Within DFT (PBEsol), zirconium carbosulfide MAX phase (P6₃/mmc) (+3% equibiaxial strain in (101̄0)) is found to have a N(E) within ~0.2 eV of E_F of 0.204 states/eV per atom, a strain energy per atom of 29.94 meV/atom and an avg. in-plane stress (+ = tension) of 10.20 GPa.
Na2Ta2SeS3 (P3m1) was studied in PET-OMat-S (machine-learned potential), where its average volume per atom equals 18.6 Å^3/atom.
Within r2SCAN+SOC, MoVRuC (P3̄m1) is found to have a formation energy of -0.22 eV atom⁻¹.
SrNiCuSi (P6̄m2) was studied in rev-vdW-DF2, where its N(E) within ~0.2 eV of E_F equals 0.483 states/eV per atom.
Within rev-vdW-DF2, CdZn2SSe2 (Cm) (+1% uniaxial strain along [100]) is found to have a theoretical minimum direct band gap of 0.775 eV.
RhAl (P4/mmm) was studied in DFT (r2SCAN), where its theoretical density equals 8.164 g/cm³, its ⟨d_NN⟩ equals 2.579 Å, its a-axis length equals 2.978 Å, its lattice constant c equals 2.980 Å and its mean Rh-site bond distance (CN = 12) equals 2.712 Å. When RhAl (Pm-3m) is measured, the density is 8.1 g/cm³ (X-ray).
Within G0W0+BSE, ordered Sr₀.₅Ca₀.₅Cl₂ (Cmmm) is found to have an E_B of the lowest-lying direct exciton of 1.133 eV, an excitation energy of the lowest-lying bright excitonic state of 7.748 eV and an index of refraction n at a wavelength of 589 nm accounting for electron-hole attraction of 1.666.
Within PET-MAD-S 1.6 (machine-learned potential), ordered Ga₀.₅Al₀.₅BAs₂ (Cm) (using the GaAlB₂P₄ cell parameters) (remark: without LO-TO splitting) is found to have a maximum zone-center phonon frequency (no LO-TO splitting) of 744 1/cm.
Within WC, half-Heusler VCoSb (under 2.5 GPa) is found to have a magnetization M of 0.33 μB per atom. When VCoSb (C1_b half-Heusler, F-43m) at ambient pressure is measured, the saturation moment per atom is 0.06 μB.
Within RPA@r2SCAN, ordered InP₀.₅As₀.₂₅Sb₀.₂₅ (P3m1) is found to have a formation energy of -0.23 eV atom⁻¹.
Within r2SCAN+rVV10, double perovskite La₂FeCoO₆ (R3̄) (remark: doubtful) is found to have a directionally averaged hole effective mass (harmonic mean) of 3.634 m_e.
Within DFT (r2SCAN), CdSnO3 (R3c) is found to have a formation energy of -1.63 eV atom⁻¹.